DFT results

When a (113) slab of vanadium boride V5B6 (Pmma, No. 51) is calculated with r²SCAN, the surface energy is 3.20 J/m2.
When As7 C1 In7 S32 Si1 (P1, No. 1) is calculated with r2SCAN+rVV10, the volume is 24.5 Å³/atom.
When B2 Li1 N4 P1 (I-42m, No. 121) is calculated with r²SCAN, the calculated band gap is 3.87 eV.
We ran r2SCAN+rVV10 on the cesium palladium iodide Cs6PdI4 (R-3c, No. 167) and found that its density is 4.11 g/cm³, its energy above competing phases is 65 meV/atom and its cohesive energy is 2.61 eV/atom.
When barium iron tantalate (Fm-3m, No. 225) is calculated with HSE, the volume is 13.3 Å³/atom.
When Ca5Te3 (P4/nmm) is calculated with r2SCAN+rVV10, the shear modulus is 20 GPa and the Young's modulus is 49 GPa.
When a (211) slab of Al1 La1 O6 Si1 Sr1 (F-43m, No. 216) is calculated with r²SCAN, the surface energy is 1.29 J/m2.
We ran r2SCAN+D4 on I1 P2 S1 Ti3 (P3m1, No. 156) and found that its bulk modulus is 57 GPa.
When the sodium tungsten oxide NaWO3 (Im-3, No. 204) is calculated with r²SCAN, the shear modulus is 95 GPa and the Young's modulus is 238 GPa.
We ran r²SCAN on hcp Ni (P63/mmc) and found that its mean surface energy of the equilibrium shape is 2.20 J/m², its share of the equilibrium shape on its main form of face is 42 %, its flatness of the equilibrium shape is 1.01, its elongation of the equilibrium shape is 1, its sphericity of the equilibrium shape is 0.95 and its formation energy of a 5 nm particle is 0.230 eV per atom. When Ni (Fm-3m) is measured, the mean surface energy is 2.385 J/m² (high temperature, printed temperature unit doubtful).
We ran r2SCAN+rVV10 on germanium diselenide (Fd-3m, No. 227) and found that its density is 5.65 g/cm³, its energy above competing phases is 145 meV/atom, its cohesive energy is 3.31 eV/atom and its states at Fermi level is 0.30 per eV per atom. In the lab, GeSe2 (amorphous) shows a density of 4.22 g/cm³. In the lab, GeSe2 (phase not stated) shows a cohesive energy of 3.14 eV per atom (heats of formation).
When a (001) slab of Cl2 Hg2 O1 (P-1, No. 2) is calculated with band alignment in G0W0 (on r2SCAN's bands), the ionisation energy by G0W0 is 8.72 eV and the electron affinity by G0W0 is 5.55 eV.